Computed values

We ran LAK on r2SCAN geometries on an O atom (bonded to 3 In and 1 Zn; 3.86 Å from the defect) at interstitial H (charge -1; as H on metal; nearest metals Ga at 1.6 Å, Zn at 1.8 Å, Zn at 2.5 Å, Ga at 2.6 Å and Zn at 2.7 Å) in amorphous InGaZnO4 (cooled at 3 K/ps) (remark: such values missed their lab check; a learned potential made the glass; usually not the lowest form at this charge) and found that its ¹⁷O C_Q is 2.01 MHz.